First-principles data

r²SCAN run on a-InGaZnO4 (low density, 5.24 g/cc), In atom (bonded to 5 O; 3.57 Å from the defect) at an O vacancy holding one H (charge -1; as H on metal; the missing O was bonded to 1 In, 1 Ga and 1 Zn; nearest metals Zn at 1.6 Å, Ga at 2.1 Å, In at 2.7 Å, In at 3.6 Å and In at 3.7 Å) (remark: not checked against measurements; a learned potential made the glass; metals trap two of the electrons, and in HSE06 such forms are almost never as stable as charge +1; includes a lasting rearrangement of the glass; without the cell's charged background, about 0.2 eV higher per unit of positive charge; with the core hole its sign may differ) finished: In 1s binding energy shift in the initial-state approximation, relative to the In mean in the pristine film = 0.06 eV, change in the atom's initial-state In 1s binding energy on introducing the defect = -0.14 eV